With HSE06 on r²SCAN geometries, we obtain for an O atom (neighbours Ga at 1.83 Å (which has 4 O), Ga at 1.92 Å (4 O), Zn at 1.98 Å (4 O); 2.48 Å from the defect) at an O vacancy holding one H (charge +1; as H on metal; the missing O was bonded to 3 Ga; nearest metals Ga at 1.8 Å, Ga at 2.3 Å, Ga at 3.1 Å, Zn at 3.1 Å and Ga at 3.5 Å) in a-GaZnO (Ga:Zn = 5:1) (remark: such values missed their lab check; a learned potential made the glass) a ¹⁷O quadrupole coupling constant (C_Q) of 6.26 MHz and an EFG asymmetry parameter η of 0.54.
With RPBE on r²SCAN geometries, we obtain for Pt solute in nickel disilicide (NiSi₂) (space group Fm-3m) (Δμ_i ≤ 0 and vacancy E_f ≥ 0 as the only bounds on the rich limits, no limits from other compounds) (remark: not checked against measurements) a Ni-rich equilibrium activation enthalpy of interstitial diffusion, with its most stable site as the zero of energy of 4.19 eV and a Si-rich equilibrium activation enthalpy of interstitial diffusion, with its most stable site as the zero of energy of 3.83 eV.
Calculations on the reaction O-H* + AlMe3 → O-AlMe2* + CH4 (first ligand exchange) on amorphous Al₂O₃ with a surface OH concentration of 7.2 per nm² (1.11 nm² surface cell) with rev-vdW-DF2//r²SCAN+rVV10 (remark: not checked against measurements; one patch of a glass that a learned potential made) yield a precursor-state adsorption energy before reaction (negative = bound) of -1.62 eV, a reaction energy ΔE, separated reactants → separated products of -3.10 eV, a reaction energy ΔE, separated reactants → adsorbed products (before desorption) of -3.29 eV and a desorption energy of the gas-phase product of 0.19 eV.
With rev-vdW-DF2//r²SCAN+rVV10, we obtain for the removal of one surface atom as TiCl4(g) on anatase TiO₂(101) with 7.8 HCl per nm² adsorbed on the clean surface (1.16 nm² surface cell) (remark: not checked against measurements; a rebuilt layer, which a real surface needn't reach; an upper bound) a minimum removal energy over the sites sampled, any ligands coming from the surface of 2.16 eV.
With HSE06-D3(BJ)//r²SCAN+rVV10, we obtain for the reaction AsH3(g) → AsH2* + H* (dissociative adsorption; AsH2 goes to the Ga adatom and H to the N rest atom) at an adatom and the nearest rest atom (bare Ga and bare N) on clean Ga-adatom GaN(000-1)-(2×2) surface (1.05 nm² surface cell) (remark: not checked against measurements) a precursor-state adsorption energy before reaction (negative = bound) of -0.91 eV and a reaction energy with the separated reactants as the zero of energy, to the product of -3.71 eV.
With HSE, we obtain for interstitial H in MgO (space group Fm-3m) (net spin 0 μB at charge +1 and 1 μB at charge 0) (remark: one charge is never the lowest (negative U); one vibration describes it poorly; such values missed their lab check) a dimensionless Huang–Rhys coupling constant S for the defect relaxing in charge state +1 from its charge 0 geometry of 21, an effective mode energy in charge state +1, one-dimensional +1/0 configuration coordinate of 210 meV, an effective mode energy in charge state 0, one-dimensional +1/0 configuration coordinate of 66 meV and an emission FWHM at 0 K for hole capture in charge state 0 of 0.65 eV.
Calculations on the product complex (PC) for the abstraction TaBr₅(g) + GeH₃(g) → TaBr₄(g) + GeH₃Br(g) (2S+1 = 2) with PBE0-D3(BJ)//ωB97X-D3(BJ) (remark: not checked against measurements; strong spin-orbit coupling is left out) yield a H(298 K) − ΣH(free reactants, 298 K) of -101.9 kJ mol⁻¹.
Calculations on the aqueous cleavage of the Si-O bond of Si(CH3)(OH)2-OSiH3 (a cluster model of a low-k organosilicate) by H3PO4 with H3O⁺ (3 further explicit waters, etchant at 1 mol/L, its parts already together, associative path) with ωB97M-V/SMD//B3LYP-D4 (remark: this method missed its lab check) yield a Gibbs energy of activation at 25 °C taken as the largest increase from the reactants or any preceding minimum of 83.4 kJ mol⁻¹ and a decadic logarithm of the Eyring–Polanyi rate per bond in s⁻¹ at 25 °C with the pre-formed etchant complex at 1 mol dm⁻³ of -1.8.
With r²SCAN, we obtain for an O atom (bonded to 4 Ga; 3.75 Å from the defect) at an O vacancy holding two H (charge +2; as one H on metal and a hydroxyl; the missing O was bonded to 3 Ga; nearest metals Ga at 1.7 Å, Ga at 2.1 Å, Ga at 2.9 Å, Ga at 3.3 Å and Ga at 3.4 Å) in a-Ga₂O₃ (remark: not checked against measurements; a learned potential made the glass; without the cell's charged background, about 0.2 eV higher per unit of positive charge; with the core hole its sign may differ) an initial-state oxygen 1s core-electron binding energy minus its mean value in the film without defects of 0.10 eV and an O 1s binding energy shift in the initial-state approximation, relative to the same atom without the defect of 0.31 eV.
With ωB97M-V/SMD//B3LYP-D4, we obtain for the aqueous VO(OH)₂-OVO(OH)₂ + HF₂⁻ reaction (V–O cleavage, V₂O₅ cluster model) (microsolvated by 3 extra waters, 1 mol/L etchant, metal binds the entering ligand first) (remark: this method missed its lab check; includes the metal's uptake of water; the metal may hold too few waters; forms with a further bridge, which can be much lower, were left out) a ΔE(INT3) from separated reactants, intact bond and new non-H2O group on the metal of -71.5 kJ mol⁻¹ and an electronic energy ΔE of transition state 4 (V–O bond rupture) referenced to the free reactants of -73.8 kJ mol⁻¹.
With HSE, we obtain for N_Si-Se_Si in c-elemental silicon (total spin moment of 0 μB in the +1 charge state and 1 μB in the 0 charge state) (remark: depends on the cell's size; such values missed their lab check) an emission FWHM at 0 K for hole capture in charge state 0 of 0.05 eV.
With r²SCAN with semicore states, we obtain for an O atom (bonded to 5 In at 2.19 to 2.41 Å) in amorphous In-Ga-Zn oxide (In:Ga:Zn = 4:1:1) (defect-free, quenched sample 6) (remark: such values missed their lab check; a learned potential made the glass) a ¹⁷O quadrupole coupling constant (C_Q) of 2.32 MHz.
With optB88-vdW//rev-vdW-DF2, we obtain for HCOO* on Ru(10-15) with C5H5 preadsorbed at 1.8 nm⁻² (surface cell area 1.69 nm²) (remark: the same calculation in rev-vdW-DF2 missed its lab check on clean surfaces) a formation energy referenced to gas-phase H₂O, CH₄ and H₂ of -0.25 eV.
With scalar-relativistic PBE0, we obtain for the Tc + Re system (two neutral atoms in free space) (lowest electronic state found, relative to the separated-atom limit) (remark: not checked against measurements) a pair potential V(r) at r = 0.8 Å of 640.3 eV, a pair potential V(r) at r = 0.9 Å of 375.3 eV and a pair potential V(r) at r = 1 Å of 222.0 eV.
With r²SCAN with HSE06 band edges, we obtain for a Naᵢ center in ordered Ga₀.₇₅Al₀.₂₅P (space group P-43m) (ordered alloy, chemical potentials referenced to the elemental phases) (remark: a lower state may be missing; not checked against measurements) a formation energy with the Fermi level at midgap of 1.20 eV and a most stable charge state with the Fermi level at midgap of 1 e.
Calculations on In2O3 (Ia-3) with As on 3.12% of the In sites (9.5×10²⁰ cm⁻³) (periodic array of neutral dopants, site beside 6 O, at the undoped r2SCAN lattice, site symmetry 1, no spin-orbit coupling) with HSE06 on r²SCAN geometries (remark: not checked against measurements; another form is close in energy, and other methods may prefer it) yield a calculated band centre of the As s gap band above the VBM of 1.52 eV, a calculated lower edge of the As s gap level relative to the VBM of 1.52 eV, a calculated top of the in-gap As s band above the valence band maximum of 1.52 eV, an As s defect-level occupancy in the gap of 100 % and a projected weight on As of the As s-orbital gap state of 27 %.
Calculations on SiH2Cl2 adsorbed on Ru/Si-terminated CsCl-type RuSi(110) precovered with 14.4 Si per nm² (0.97 nm² cell) with optB88-vdW//rev-vdW-DF2 (remark: the same calculation in rev-vdW-DF2 missed its lab check on clean surfaces) yield an E_ads (negative if bound) of -0.47 eV.
With r²SCAN, we obtain for Ti2Ni-type PdMg₂ (at the r2SCAN equilibrium geometry) a Fermi velocity averaged over the Fermi surface of 6.52 ×10⁵ m/s.
With LAK on r²SCAN geometries, we obtain for an In atom (bonded to 5 O; to 6 O without the defect; 3.85 Å from the defect) at an O vacancy (charge +2; the missing O was bonded to 3 In and 1 Ga; nearest metals In at 2.3 Å, Ga at 2.4 Å, In at 2.6 Å, In at 2.8 Å and In at 3.8 Å) in a-InGaO (In:Ga = 1:1) (remark: such values missed their lab check, which had only other elements; a learned potential made the glass) a ¹¹⁵In nuclear quadrupole coupling constant (C_Q) of 351 MHz.
With r²SCAN+rVV10, we obtain for Pca2₁ Hf₀.₇₅Zr₀.₂₅O₂ with 12.5% Y on cation sites, compensated by vacancies on 3.12% of O sites (mechanically free, single Hf₂₁Zr₇Y₄O₆₂ SQS, monodomain, long axis as 1, polarization as 3, sign of P taken from the fluorite reference) an e33 (clamped-ion) of 0.50 C/m², an e33, ionic part of -1.23 C/m² and a C33 at fixed internal atomic coordinates of 428 GPa.
Calculations on a Sn_As center in ordered AlSb₀.₁₂₅As₀.₈₇₅ (space group F-43m) (ordered-alloy host, Wyckoff position 24g, coordinated by 4 Al atoms (mean bond length 2.47 Å)) with r²SCAN yield a QTAIM charge of the Sn atom with the defect in the 0 charge state of -1.73 e and a QTAIM charge of the Sn atom with the defect in the -1 charge state of -2.10 e.
With r²SCAN, we obtain for a Zn atom (bonded to 5 O; to 4 O without the defect; 3.35 Å from the defect) at interstitial H (charge -1; as H on metal; nearest metals Zn at 1.6 Å, Zn at 1.9 Å, In at 2.2 Å, Zn at 3.0 Å and Zn at 3.1 Å) in a-InZnO (In:Zn = 1:3) (remark: not checked against measurements; a learned potential made the glass; usually not the lowest form at this charge; without the cell's charged background, about 0.2 eV higher per unit of positive charge; with the core hole its sign may differ) an initial-state zinc 1s core-electron binding energy minus its mean value in the film without defects of -0.31 eV and a Zn 1s binding energy shift in the initial-state approximation, relative to the same atom without the defect of -0.58 eV.
With r²SCAN, we obtain for decohesion between adjacent (01-12) planes in elemental antimony (Sb) (space group R-3m) (A7 phase) (remark: this method missed its lab check; may depend on the slab's thickness; leaves out plastic flow and lattice trapping) a lowest mode-I Griffith critical stress intensity K_G among all crack-front directions of 0.20 MPa m^0.5 and a maximum Griffith mode-I fracture toughness over crack-front directions of 0.204 MPa m^0.5.
Calculations on the gas-phase reaction Ru(C2H5)Cp(CO)2 + SiH(OSiH3)3 → RuH(C2H5)(CO)2 + Si(OSiH3)3(cyclo[CHCHCHCHCH]) (second reactant: a molecular model of a hydride; surface modeled: silica) with r²SCAN-D4//ωB97X-D3(BJ) (remark: not checked against measurements) yield a H(TS) − H(separated reactants) at 298 K on the singlet (S = 0) surface of 168.7 kJ mol⁻¹.